Computed values

ThBi (space group R-3m) by GGA-PBEsol → DOS within ~0.2 eV of EF 1.062 states/eV per atom, mean magnitude of the group velocity on the Fermi surface 5.464 10⁵ m/s, ΔE relative to the CsCl-type structure 298.6 meV/atom
rhombohedral CsRb2Au3Sb2 (space group R-3m) by r²SCAN → absorption edge at α = 10 μm⁻¹ 2.024 eV, optical reflectivity at a wavelength of 589 nm 39.48 %, 589 nm refractive index 4.229, imaginary part of the refractive index at 589 nm 0.781, 193 nm refractive index 1.206, imaginary part of the refractive index at 193 nm 1.234
triclinic TaNb2MoC4 (space group P-1), P-1 ordering by r²SCAN → heat of formation -0.53 eV per atom
In5Al2N3P4 (space group R3m) by GGA-PBEsol → heat of formation -0.12 eV per atom
tetragonal ordered Cs0.5Rb1.5PdH4 (space group P-4), external pressure of 4 GPa by HSE → volume 18.3 Å^3/atom
Cu2CoSnS4 (space group Fmm2) by LDA → magnetic moment 0.00 μB per atom
triclinic ordered Hg0.5Zn0.5Se (space group P1), 58% unlike-species pairs, Cm ordering by GGA-PBEsol → computed Eg 0.00 eV
rhombohedral Pt2Au3 (space group R-3m) by SCAN → DOS within ~0.2 eV of EF 0.444 states/eV per atom